Calculated properties

Formula & Space group & Theory & Modulus of rigidity [GPa] & Young's modulus of elasticity [GPa] \\
\hline
rutile CrO2 & P42/mnm & r2SCAN & 125 & 321 \\
MnNi$_4$Ga$_3$ & R$\bar{3}$m & r2SCAN & 53 & 144 \\
TiNiAs & Pnma & r2SCAN & 72 & 190 \\
Hf$_2$NiGa$_3$ & Cm & r2SCAN & 76 & 194 \\
Mg$_2$ZnO$_3$ & P$\bar{3}$m1 & r2SCAN & 104 & 261 \\
L21 Ru$_2$MnSn & - & r2SCAN & 109 & 277 \\
ZnSiAsP & I2$_1$2$_1$2$_1$ & r2SCAN+rVV10 & 54 & 134 \\
Zn$_2$SnSiAs$_4$ & I$\bar{4}$ & r2SCAN+rVV10 & 41 & 103 \\
Th$_2$Cu$_2$Sn & Cmmm & r2SCAN+rVV10 & 36 & 95 \\
Ti5Tc4Cu & P4/mmm & r2SCAN & 64 & 172 \\
Mn$_3$O$_4$ & Pbcm & r2SCAN & 63 & 168 \\
C2H7B7P2ICl & P21/c & r2SCAN & 3 & 7 \\
Ti3B4 & Immm & r2SCAN & 226 & 513 \\
CuV$_6$O$_{15}$ & P1 & r2SCAN+U & 45 & 115 \\
Mn3CoGe & P213 & r2SCAN & 69 & 174 \\
Mn$_2$Zn$_5$ & C2/c & r2SCAN & 43 & 112 \\